First-principles data

With PBEsol on HSE06 geometries, we obtain for a defect pair of substitutional Sc on the Si site and substitutional vanadium on the Si site in 4H-SiC (4H structure, complex on a Si k-site and a second Si k-site, net charge -1, spin state S = 1/2, approximate point group C1) a net spin on all the C atoms of 0.00 electrons, a net spin on all the Sc atoms of 0.00 electrons, a net spin on all the Si atoms of 0.11 electrons and a net spin on all the V atoms of 0.89 electrons.